Simulation summary

formula & case & theory & remark & activation barrier from the adsorbed state [eV] & energy of the transition state above the separated reactants [eV] & reverse activation barrier Ea(rev) [eV] \\
\hline
otherwise H-terminated Si(110) & reaction AsH2C(CH3)3(g) → AsHC(CH3)3* + H* (dissociative adsorption) at two bonded surface atoms (bare Si and bare Si), 1.25 nm² cell & RPBE//r2SCAN+rVV10 & r2SCAN+rVV10 missed its lab check on barriers & 0.42 & 0.18 & 1.52 \\